Simulation summary

Within LAK on r2SCAN geometries, the 24 In atoms in amorphous InGaZnO4 (cooled at 3 K/ps) (defect-free, quenched sample 5) (remark: such values missed their lab check, which had only other elements; a learned potential made the glass) is found to have a mean size of the quadrupole coupling C_Q of ¹¹⁵In (over all) of 207 MHz, a mean size of the quadrupole coupling C_Q of ¹¹⁵In (over the 14 bonded to 5 O) of 220 MHz and a mean size of the quadrupole coupling C_Q of ¹¹⁵In (over the 9 bonded to 6 O) of 180 MHz.